Calculated properties

Formula & Theory & Result \\
\hline
O-doped Al48N48 & VASP (PBEsol, Makov-Payne) & (+/−) CTL depth 0.0798 eV; defect correlation energy U -0.0428 eV; optical ionisation energy (E_opt) 1.75 eV \\
S-doped Al44Ga4N48 & HSE (32% exact exchange) with Kumagai-Oba charge correction & (+/−) CTL depth 0.372 eV; defect correlation energy U 0.157 eV \\